- CoSn₂ (321) surface (I4/mcm): r2SCAN specific surface energy 0.81 J m-2
- InZr₄N₃ (10-11) surface (P6₃/mmc): r2SCAN specific surface energy 1.88 J m-2
- Sr₄SnN₄ (11-2) surface (P2₁/c): r2SCAN specific surface energy 0.87 J m-2
- ScAsS (111) surface (P4/nmm): r2SCAN specific surface energy 0.62 J m-2
- Sc₂Ni₃P₄ (102) surface (P-4m2), non-spin-polarized: r2SCAN specific surface energy 1.35 J m-2
- C₂F₆ (131) surface (C2/m): r²SCAN+rVV10 specific surface energy 0.11 J m-2
- TlNb6Te3S5 (P-6), (10-11) surface: r²SCAN+rVV10 specific surface energy 0.98 J m-2
- SrPrVO₄ (100) surface (I4mm): r2SCAN specific surface energy 1.24 J m-2
- GaS (11-20) surface (R3m): r²SCAN+D4 specific surface energy 0.96 J m-2
- V₂BC (010) surface (Cmcm): r2SCAN specific surface energy 2.26 J m-2
- MnFeGa (103) surface (P4/nmm): r2SCAN specific surface energy 1.64 J m-2
- Zr₈O₃N₂ (100) surface (C2/m): r2SCAN specific surface energy 1.65 J m-2
- Li3Sc5Te8 (R-3m), (01-12) surface: r²SCAN+rVV10 specific surface energy 0.49 J m-2
- HgZnTeS (11-23) surface (R3m): r2SCAN (remark: perhaps lowered by a distortion) specific surface energy 0.06 J m-2
- Ba6BiP3 (P21/m), (10-3) surface: r²SCAN+rVV10 specific surface energy 0.55 J m-2
- K₂Te₃ (130) surface (Cmc2₁): r²SCAN+rVV10 specific surface energy 0.32 J m-2